- bare a-HfO2 surface, C atom (in C2H5O; bonded to 3 H and C) of reacted EtOH (split into C2H5O (on Hf) and H (on O)), areal coverage of 0.84 per square nanometer: PBEsol ΔSCF on r²SCAN+rVV10 geometries (remark: not checked against measurements; one small patch, and a learned potential made the glass; other products may be lower) C 1s BE shift relative to the free EtOH molecule (C bonded to 3 H and C) -0.58 eV
- c-diindium trioxide, complex of Ga at the In position and a vacancy on the In sublattice (Ga_In–V_In), In sites: CN = 6 to O, d_avg = 2.18 Å, and CN = 6 to O, d_avg = 2.19 Å, M = 1 μB (q = -2), 0 μB (q = -3), metastable at q = -2: r2SCAN (remark: one charge is never the lowest (negative U); such values missed their lab check) structural relaxation energy of the q = -2 state from the atomic positions of the q = -3 state 0.33 eV, Huang–Rhys factor in charge state -2, starting from the geometry of charge state -3 9.1, 1D effective phonon energy ħΩ, charge -2, -2/-3 CCD 18 meV, structural relaxation energy of the q = -3 state from the atomic positions of the q = -2 state 0.73 eV, Huang–Rhys factor in charge state -3, starting from the geometry of charge state -2 19, 1D effective phonon energy ħΩ, charge -3, -2/-3 CCD 32 meV
- a Si dangling bond (backed by three O) near the interface of SiO2 on the polar faces of 4H-SiC, 4.6 Å into the amorphous SiO2 from interface 1, the Si face, (0001), of 4H-SiC against SiO2, total charge 0, reaction: Si• + H2S → Si-SH + H: LC-ωPBE (remark: one path at one site in one model; an end point may not be fully relaxed; not checked against measurements) apparent activation energy relative to the separated neutral dangling bond and gas-phase H2S 0.73 eV, final-state energy on the reaction path, measured from the unreacted neutral dangling bond and isolated H2S 0.53 eV
- cubic gallium monoarsenide, complex of Si at the As position and a vacancy on the As sublattice (Si_As–V_As), charge 0, C1 symmetry, local vibrational mode: the 2nd highest of 3: r2SCAN mode kinetic energy fraction on the defect Si 0.80, mode KE fraction on one Ga at 2.37 Å from defect Si (higher of 2 values) 0.10, squared amplitude of the normalised mass-weighted eigenvector on a Ga atom 2.37 Å from the defect Si, smaller of 2 such values 0.10, displacement angle θ relative to ⟨110⟩ (defect Si) 3 deg
- the gas-phase oxidative addition Ni(PF3)3 + CH4 → NiH(CH3)(PF3)3: PBE0-D3(BJ) on a saddle from the learned potential OrbMol-v2 (remark: not checked against measurements; DFT didn't confirm this saddle) saddle-point electronic energy on the singlet PES relative to the reactant asymptote 112.8 kJ/mol
- adsorbate-free Ru(0001), band of the rock of CH3 bonded to Pt (6 modes per cell) at the reacting site after the step Pt(MeCp)Me3 → C9H15Pt* + H* (Pt(MeCp)Me3 dissociates at a C-H bond of the ring's methyl), slab model with a cell area of 1.0 nm²: PBEsol (remark: not checked against measurements; the product may have lower forms) IR intensity per cell with the field normal to the surface 10 km/mol
- CH2CNH adsorbed on Al-terminated NiAl(100): detailed balance with unit sticking on optB88-vdW//rev-vdW-DF2 (remark: the same calculation in rev-vdW-DF2 missed its lab check on binding energies) log10 of the desorption rate constant in s⁻¹ at 200 °C -17.5, log10 of the desorption rate constant in s⁻¹ at 300 °C -11.2, log10 of the desorption rate constant in s⁻¹ at 400 °C -6.8
- amorphous InGaZnO4, O atom (bonded to 3 In and 1 Zn; 2.33 Å from the defect) at an O vacancy holding one H (charge -1; as H on metal; the missing O was bonded to 3 In; nearest metals In at 1.7 Å, In at 1.8 Å, In at 2.2 Å, Zn at 3.1 Å and In at 3.2 Å): LAK on r²SCAN geometries (remark: such values missed their lab check; a learned potential made the glass; it may ionize in a larger cell; metals trap two of the electrons, and in HSE06 such forms are almost never as stable as charge +1) electric quadrupole coupling constant C_Q of the O-17 nucleus -2.30 MHz